First-principles data

Within DFT-HSE06, a (11-20)-oriented Cd₄MgSe₂Te₃ surface (R3m) (d_slab = 6.7 Å) is found to have a surface formation energy of 0.29 J m⁻². A neutral Ti interstitial in Ti8N3O (C2/m) (36-atom cell, from the pure elements) was studied in DFT-r2SCAN (remark: doubtful), where its E_form equals 5.12 eV.